Calculated properties

- YSI, 2D sheet: DFT-LDA calculated maximum gap around the Fermi energy 2.684 eV, calculated occupied-unoccupied gap 2.684 eV
- ZrSeTe, I incorporated on the Se sublattice in a sheet, sublattice concentration 1/12: HSE06 hybrid DFT calculated maximum gap around the Fermi energy 0.406 eV, calculated occupied-unoccupied gap 0.000 eV
- CdHg₂S₃ [Cm], neutral Hg antisite on the S site (next to 1 Cd and 3 Hg), 30-atom simulation cell: HISS+SOC calculated maximum gap around the Fermi energy 1.726 eV
- In₄P₃As [I2₁2₁2₁], Ge incorporated on the As sublattice, sublattice concentration 1/4: HSEsol (remark: doubtful) calculated maximum gap around the Fermi energy 0.497 eV, M_tot per cell 1 μB
- aluminium phosphate [Cmcm], neutral Al-site vacancy, 48-atom simulation cell: HSE06 hybrid DFT calculated maximum gap around the Fermi energy 5.233 eV, calculated occupied-unoccupied gap 0.000 eV, M_tot per cell 1 μB, largest atomic spin magnetic moment 0.621 μB; vs observed: undoped AlPO4 (phase not stated): optical gap 8.1 eV
- HRhS2, P substituting for S (4-fold site) in a sheet, 1 in 16: DFT (PBEsol) (remark: doubtful) calculated maximum gap around the Fermi energy 0.256 eV
- RbGeF₂Cl [P2₁/m], O incorporated on the Cl sublattice, sublattice concentration 1/6: HSE06 hybrid DFT calculated maximum gap around the Fermi energy 2.356 eV, calculated occupied-unoccupied gap 1.981 eV, M_tot per cell 1 μB, largest atomic spin magnetic moment 0.196 μB
- TaVO₅ [Pnma], Ge incorporated on the Ta sublattice, sublattice concentration 1/4: HSE06 hybrid DFT calculated maximum gap around the Fermi energy 3.372 eV, calculated occupied-unoccupied gap 0.000 eV